Simulation summary

CaAu6Sb2 in C2/m | r2SCAN | g(E_F): 0.32 per eV per atom
Ca2CoReO6 in #14 | r²SCAN+U | mean Bader atomic volume of calcium: 11.3 Å3 | mean Bader atomic volume of cobalt: 9.0 Å3 | mean Bader atomic volume of rhenium: 9.2 Å3 | mean Bader atomic volume of oxygen: 12.5 Å3
vistepite (Mn4SnH2Si4B2O18) | HSE06 | max abs(m) in Mn atomic spheres: 4.25 μB
C6H16Cu2F4N2O6P2 in P21/c | r²SCAN+rVV10 | NN N–H separation: 1.03 Å | NN H–C separation: 1.09 Å | NN P–O separation: 1.51 Å | NN P–F separation: 1.58 Å | NN H–F separation: 1.66 Å | NN Cu–F separation: 1.91 Å
Pd2S3 in #59 | r²SCAN+rVV10 | formation energy relative to the convex hull: 85 meV atom⁻¹ | cohesive energy: 3.93 eV per atom | theoretical density: 4.84 g cm⁻³
Mg8Bi in I4/mmm | r2SCAN | interband ε_2 at 3 eV: 5.8 | interband ε_2 at 5 eV: 1.3
Cs2MnI2Cl2 in #12 | r²SCAN+U+rVV10 | average volume per atom: 37.9 Å³/atom
ZnInGaSe2S2 in C2 | r2SCAN | electron occupation of the 3d subshell per zinc atom: 10 | occupied Zn 3d band centre relative to the VBM: -6.16 eV | electron occupation of the 5s subshell per indium atom: 1.0 | occupied In 5s band centre relative to the VBM: -5.92 eV | electron occupation of the 5p subshell per indium atom: 1.5 | electron occupation of the 4s subshell per gallium atom: 1.0
Zr3PdIn4 in #123 | r2SCAN | average volume per atom: 20.8 Å³/atom
mercury selenide in #176 | r²SCAN+rVV10 | g(E_F): 0.008 per eV per atom
TbAg(C2O4)(SO4)·H2O in #12 | r²SCAN+rVV10 shifted to the HSE06 gap (remark: 4f levels left out) | photon energy at which the direct absorption coefficient reaches 1 μm⁻¹: 4.67 eV | calculated absorption onset relative to the band gap: 0.05 eV | photon energy at which the direct absorption coefficient reaches 10 μm⁻¹: 4.86 eV | direct contribution to the absorption coefficient at 589 nm: 0.00 per μm | photovoltaic efficiency limit of a 0.5 μm film from direct optical transitions: 0.0 %
ZrPdPtZn in I-4m2 | r2SCAN | mean Bader atomic volume of zirconium: 12.6 Å3 | mean Bader atomic volume of palladium: 17.7 Å3 | mean Bader atomic volume of platinum: 21.4 Å3 | mean Bader atomic volume of zinc: 12.8 Å3
C10H11N3O2S in Cc | r²SCAN with spin–orbit coupling | spin splitting of the valence band: 1 meV | conduction-band spin splitting: 0.00 meV
Sr2FeTiO6 in #225 | r²SCAN+U | largest local spin moment inside an integration sphere: 3.55 μB
Cr2P3TeO12 in #9 | r²SCAN+U | Cr-projected spin moment magnitude from a calculation with spin-orbit coupling: 2.36 μB | Te-projected spin moment magnitude from a calculation with spin-orbit coupling: 0.19 μB | net spin moment with SOC: 0.98 μB per formula unit
C10H4I2 in #14 | r²SCAN+rVV10 | electron m* at 15° relative to [10−1]: 1.1 m₀ | electron m* at 22° relative to [101]: 2.7 m₀
RbAgCeF6 in P312 | r2SCAN | average Rb Bader charge: 0.94 e | average Ag Bader charge: 0.81 e | average Ce Bader charge: 2.61 e | average F Bader charge: -0.73 e
LiCeSnCl6 in #163 | r²SCAN+U | average volume per atom: 27.7 Å³/atom
Rb3K5Br8 in R-3m | HSE06 | calculated minimum direct band gap: 5.60 eV | calculated SOC-corrected band gap: 5.43 eV | calculated lowest direct bandgap including spin-orbit interaction: 5.43 eV
thallium selenoiodide in #128 | r²SCAN+rVV10 | conduction-band density-of-states effective mass: 0.30 m₀ | 300 K effective density of conduction-band states N_C: 4.2e+18 cm^-3 | gap to the next-higher conduction band: 0.16 eV | effective mass of holes: 0.35 m₀ | m_dh*: 0.45 m₀ | effective density of states for holes at T = 300 K: 7.6e+18 cm^-3
K2Li2ThSe4 in #12 | r²SCAN+rVV10 shifted to the HSE06 gap | photon energy at which the direct absorption coefficient reaches 1 μm⁻¹: 3.14 eV | calculated absorption onset relative to the band gap: 0.20 eV | photon energy at which the direct absorption coefficient reaches 10 μm⁻¹: 3.68 eV | direct contribution to the absorption coefficient at 589 nm: 0.00 per μm | photovoltaic efficiency limit of a 0.5 μm film from direct optical transitions: 3.4 %
Nb4C2BiS in #187 | r2SCAN | CIELAB lightness L*: 81 | a* coordinate in CIELAB color space: -1 | b* coordinate in CIELAB colour space: 10 | CIELAB chroma C*: 10
La4O3N2 in C2/m | r2SCAN | NN La–N separation: 2.34 Å | NN La–O separation: 2.48 Å
Fr2Sb3 in Fmmm | r²SCAN+rVV10 | conduction-band density-of-states effective mass: 2.8 m₀ | 300 K effective density of conduction-band states N_C: 1.2e+20 cm^-3 | gap to the next-higher conduction band: 0.00 eV | effective mass of holes: 0.57 m₀ | m_dh*: 0.62 m₀ | effective density of states for holes at T = 300 K: 1.2e+19 cm^-3